First-principles data

[DFT-r2SCAN] CeCuPH (P-3m1, #164): orbital-resolved DOS at E_F for Ce 5d (eV⁻¹ per Ce atom) = 0.051, orbital-resolved DOS at E_F for Ce 4f (eV⁻¹ per Ce atom) = 1.03, orbital-resolved DOS at E_F for Cu 3d (eV⁻¹ per Cu atom) = 0.026, orbital-resolved DOS at E_F for P 3p (eV⁻¹ per P atom) = 0.024, orbital-resolved DOS at E_F for H 1s (eV⁻¹ per H atom) = 0.003